DFT results

| Crystal | Symmetry | Case | Theory | Result |
|---|---|---|---|---|
| cubic strontium difluoride | - | -3.6% biaxial strain in (001), no Poisson relaxation | DFT-PBE | E(ε) − E(0) 22.98 meV per atom; mean biaxial stress (tension positive) -6.496 GPa |
| InBN2 | P-4m2 | +0.5% biaxial strain in the (001) plane | DFT-PBE | E(ε) − E(0) 0.542 meV per atom; mean biaxial stress (tension positive) 1.664 GPa |
| zinc-blende GaP | F-43m | -0.8% biaxial strain in the (001) plane | GFN1-xTB (tight binding) | E(ε) − E(0) 0.966 meV per atom; mean biaxial stress (tension positive) -0.873 GPa |
| wurtzite zinc monoxide | - | uniaxial strain ε = +0.75% along [0001] | MACE-MPA-0 (machine-learned potential) | E(ε) − E(0) 0.315 meV per atom; uniaxial stress (tension positive) 1.092 GPa |